{"formula": "triclinic C6H6N2O2Se", "sg": "P-1", "xc": "r2SCAN+rVV10", "mean atomic volume [Å³ per atom]": 10.4}
{"formula": "HfZrTaSe6", "sg": "P3m1", "case": "+1% biaxial strain in the (0001) plane", "xc": "rev-vdW-DF2", "electronic density of states near the Fermi level (within about 0.2 eV) [states/eV per atom]": 0.334, "elastic strain energy [meV atom⁻¹]": 1.848, "⟨σ∥⟩ (tension positive) [GPa]": 1.293}
{"formula": "monoclinic Ca2AlNbO6", "sg": "C2/m", "xc": "r2SCANh", "calculated smallest direct gap [eV]": 4.754}
{"formula": "hexagonal NbIrSi", "sg": "P-62m", "xc": "MACE-MPA-0 (machine-learned potential)", "elastic modulus C44 [GPa]": 131.2, "Poisson's ratio (Hill)": 0.319, "longitudinal sound speed in the polycrystalline material [km/s]": 5.830, "aggregate shear-wave velocity VS [km/s]": 3.004, "elastic-constant Debye temperature TD [K]": 408.6}